Calculated properties

According to r²SCAN, CaCdSn6S8 in #111 (fixed CaCdZn6S8 cell) has a mean NN distance of 2.383 Å and a mean Sn-site bond distance (CN = 4) of 2.413 Å.

According to LDA, a sheet of SnSb2Te4 (strained +3% along both in-plane axes) has an electron affinity χ of 4.7 eV.

At the PBEsol level, NaH2N in #82 (under 2 GPa) (remark: doubtful) shows a directional harmonic mean hole mass ⟨1/m_h*⟩⁻¹ of 4.399 mₑ.

At the r²SCAN level, CsCrNb2O7 in #26 shows a largest on-site spin moment of 2.940 μB.

According to r2SCAN+rVV10, ordered In0.75Al0.25As in #160 has a calculated energy band gap of 0.5 eV.

At the PET-OMat-S (machine-learned potential) level, CoPt2Ni9 in #123 shows a bulk modulus B_0 of 204 GPa.

According to PBEsol, NbTi3C2Si2 in #25 ((010) biaxial strain, ε_∥ = +1%, ε_⊥ = 0) (remark: doubtful) has a smallest first-neighbour distance of silicon of 2.637 Å.

At the HSE06@PBE level, ordered Sn0.5Si0.5O2 in #20 (-1% (001) biaxial strain) shows a calculated energy band gap of 4.8 eV.